Calculated properties

crystal	symmetry	system	theory	remark	result
NaLiZnS2	I-4m2	-	WC	-	heat of formation -1.04 eV atom⁻¹
Ba3Fe2O5S	P4/mmm	-	PBE	-	average DOS within approximately ±0.4 eV of the Fermi level 0.333 states/eV per atom; degree of spin polarisation around E_F -32.48 %; largest atomic spin magnetic moment 3.097 μB
Ge2SbGaTe5	P3m1	+1.5% biaxial strain in the (0001) plane	LDA	doubtful	average DOS within approximately ±0.2 eV of the Fermi level 0.248 states/eV per atom
FeC2N2S2	P-1	-1.6% biaxial strain in the (001) plane	rVV10	-	longest C bond length in the first coordination shell 1.174 angstrom; ε_zz (z normal to the (001) plane) 1.286 %